Calculated properties

(100) HgCd2SSe2 surface (I-4m2, No. 119), 8.5 Å film by HSE06 hybrid DFT → conduction band minimum below the vacuum level 4.28 eV
(100) K3OBr surface (P4/mbm, No. 127), 10.9 Å film by SCAN+rVV10 → conduction band minimum below the vacuum level 0.79 eV
ordered W0.5Mo0.5S2, neutral S antisite on the Mo site (SMo) in a sheet, 24-atom cell by SCAN+rVV10 → conduction band minimum below the vacuum level 5.06 eV
(001) GaYF6 surface (Fm-3m, No. 225), 8.1 Å film by BLYP → conduction band minimum below the vacuum level 3.20 eV
(010) TlRbCsSb surface (Imm2, No. 44), 6.2 Å film by TM → conduction band minimum below the vacuum level 1.18 eV
(001) wolframite-type gallium orthoniobate surface, 9.9 Å film by r2SCAN meta-GGA → conduction band minimum below the vacuum level 4.16 eV
ordered MgBr0.5I1.5 (Pm, No. 6), two-dimensional structure, 1 layer by r2SCAN+rVV10 → conduction band minimum below the vacuum level 2.39 eV
(100) MoYO3 surface (Pnma, No. 62), 11.8 Å film by HSE06 hybrid DFT (remark: not the ground state) → conduction band minimum below the vacuum level 2.50 eV
SrIn2I4 (C2/m), (110) surface, 13.3 Å film by rev-vdW-DF2 → conduction band minimum below the vacuum level 2.94 eV
germanium (Ge) (P4_2/mnm, No. 136), (110) face, 9.2 Å film, hydrogen-capped by DFT-LDA → conduction band minimum below the vacuum level 3.74 eV
(100) CoLaN3 surface (P-1, No. 2), 12.1 Å film by r2SCAN meta-GGA → conduction band minimum below the vacuum level 2.25 eV
(11-20) BaKSb surface (P6_3/mmc, No. 194), 11.9 Å film by r2SCAN meta-GGA → conduction band minimum below the vacuum level 2.14 eV
ordered MoSSe0.5Te0.5 (Cm, No. 8), two-dimensional structure, 1 layer by rev-vdW-DF2 (remark: doubtful) → conduction band minimum below the vacuum level 4.49 eV
RbRuF6 (R-3m), (11-20) surface, 11.7 Å film by DFT (PBEsol) → conduction band minimum below the vacuum level 6.65 eV
(110) Cs2GeBr6 surface (Fm-3m, No. 225), 15.1 Å film by r2SCAN meta-GGA → conduction band minimum below the vacuum level 5.35 eV
Pb5HgTe6 (C2/m), (010) surface, 13.5 Å film by HSE06 hybrid DFT → conduction band minimum below the vacuum level 3.55 eV
ReSTe (P-1, No. 2), two-dimensional structure, 2 layers by TASK → conduction band minimum below the vacuum level 3.85 eV
(100) Sn2SrCs2S4 surface (C2/m, No. 12), 7.9 Å film by DFT-LDA → conduction band minimum below the vacuum level 3.09 eV
(110) ordered Cd0.5Hg0.5Te surface (I-42d, No. 122), 9.2 Å film by r2SCAN+D3(BJ)-ATM → conduction band minimum below the vacuum level 3.98 eV
(010) HfBi2FeO6 surface (P2_1/c, No. 14), 12.0 Å film by DFT (PBEsol) → conduction band minimum below the vacuum level 3.96 eV
(110) GaLiK2As2 surface (Cmce, No. 64), 9.6 Å film by HSE06 hybrid DFT → conduction band minimum below the vacuum level 2.02 eV
(010) Bi2AgO3F surface (P2_1/m, No. 11), 5.3 Å film by DFT (PBEsol) → conduction band minimum below the vacuum level 3.33 eV
(100) ordered Mg0.4Zn0.6S surface (Imm2, No. 44), 3.9 Å film by r2SCAN+D4 → conduction band minimum below the vacuum level 2.92 eV
(010) ZnHg2Te3 surface (Cc, No. 9), 6.8 Å film by N12 → conduction band minimum below the vacuum level 3.72 eV
(11-20) HfSrSb2 surface (R-3m, No. 166), 4.2 Å film by r2SCAN meta-GGA → conduction band minimum below the vacuum level 3.24 eV
potassium tin tribromide (KSnBr3) (Cmcm, No. 63), (100) face, 8.6 Å film by DFT-LDA → conduction band minimum below the vacuum level 3.19 eV
GaIn2TeSe2, neutral Ga-site vacancy (VGa) (next to 1 In, 2 Se and 1 Te) in a sheet, 36-atom cell by HSEsol (remark: doubtful) → conduction band minimum below the vacuum level 5.72 eV
(100) AlSiP3 surface (Pnma, No. 62), 8.8 Å film by SCAN (remark: doubtful: the cells may differ in a second way, such as a distortion that only some of them made, so their differences needn't come from the stated change) → conduction band minimum below the vacuum level 4.28 eV
14H-plumbous iodide (P3m1, No. 156), two-dimensional structure, 4 layers by HISS → conduction band minimum below the vacuum level 3.75 eV
(100) ordered In0.5Ga0.5AlO3 surface (C2/c, No. 15), 8.0 Å film by DFT (PBEsol) → conduction band minimum below the vacuum level 5.27 eV
PtHf2Se3Te3, S-for-Se substitution (SSe) (site 2 of 3) in a sheet, 1 in 9 by HISS+SOC → conduction band minimum below the vacuum level 4.29 eV
(010) ordered In0.8Ga0.2As0.6Sb0.4 surface (Cm, No. 8), 6.6 Å film by r2SCAN meta-GGA → conduction band minimum below the vacuum level 4.43 eV